Calculated properties

- In2Al2AsP3 [P3m1]: CAM-B3LYP calculated smallest direct gap 4.209 eV